compound & symmetry & case & functional & remark & ⁹¹Zr anisotropic hyperfine coupling constant b (A∥ = a + 2b) [MHz] \\
\hline
monoclinic zirconium(IV) oxide & - & nearest-neighbor Nb$_{Zr}$–Ga$_{Zr}$ pair, charge +1, spin 1/2, about C1 symmetry, nucleus: Zr with 7 O at 2.04 to 2.27 Å, 2.27 Å from the atom with the most spin & r²SCAN on HSE06 geometries & a lower, rearranged state exists; the isotropic part lacks core polarization; in a test radical the isotropic part was over 25% off the all-electron value & 0.64 \\
ordered Hf$_{0.5}$Zr$_{0.5}$O$_{2}$ & Pc & nearest-neighbor Si$_{Hf}$–La$_{Hf}$ pair, polar orthorhombic phase, Hf and Zr in alternate (001) planes, charge 0, spin 1/2, about C1 symmetry, nucleus: Zr with 7 O at 2.06 to 2.33 Å, 2.17 Å from the atom with the most spin & DD-PBE0 on HSE06 geometries & a lower, rearranged state exists; the isotropic part lacks core polarization & -2.84 \\